* beta-gallium oxide (space group C2/m, #12), (N_{O}–C_{O}) defect complex: HSE06 (remark: C_O–N_O(+4) may not be converged; the host may rearrange around C_O–N_O(+4)) spin magnetic moment in the +4 charge state 1 μ_B